| crystal | space group | system | method | E_strained − E_unstrained [meV per atom] | average in-plane stress (σxx + σyy)/2 (tensile > 0) [GPa] |
|---|---|---|---|---|---|
| rhombohedral ordered Rb₀.₈K₀.₂H | No. 166 | -2% (0001) biaxial strain | DFT-r2SCAN | 1.682 | -0.530 |
| tetragonal HfTiN₂O | No. 107 | +0.8% (110) biaxial strain | BLYP+U | 2.224 | 2.673 |